formula; case; method; remark; effective carrier density derived from the magnitude of the averaged Hall coefficient at 295 K [×10²² cm⁻³]; μH(295 K) per nm of mean free path [cm²/(V s)]
tetragonal dichromium boride; crystal structure from r2SCAN; HSE06 + Boltzmann transport with a constant mean free path; "the same calculation in r2SCAN missed its lab check; the lattice has imaginary phonons at 295 K in one or more functionals; so anisotropic that a polycrystal's value can lie far from the mean"; 1.73; 3.12